- GdK₃I₆ (No. 5): r2SCAN+rVV10 G-modulus 4 GPa, Young's modulus 11 GPa
- Er2MgSe4 (Fd-3m): r2SCAN+rVV10 enthalpy of formation -1.97 eV per atom
- Al₄HgP₄Se (No. 160): r2SCAN+rVV10 enthalpy of formation -0.62 eV per atom
- Ti3N2 (R-3c), (11-23) surface: r2SCAN surface energy σ 2.24 J m-2
- GeSb₄Se₇ (No. 164), (0001)-oriented surface: the study of adsorption in HSE06 (starting from r2SCAN+rVV10's structures) ΔE_ads(CO) at the HSE06 level -0.03 eV
- rock-salt LiCl (No. 225): an optimally tuned hybrid (PBE-based) excess of the minimum direct energy gap over Eg as predicted by the optimally tuned hybrid 0.00 eV, tuned short-range Hartree–Fock exchange fraction 47.4 %, second central moment of the Wannier function used in the tuning procedure 1.36 Å²
- Zn₃Pd₅Sr₄ (No. 187), compare: mixture: LDA volume V calculated within the local density approximation (LDA) 22.12 Å³/atom, formation energy in the local density approximation -0.518 eV per atom
- GaHgCuTe₃ (No. 8): r2SCAN+rVV10 magnetic moment 0.00 μB per atom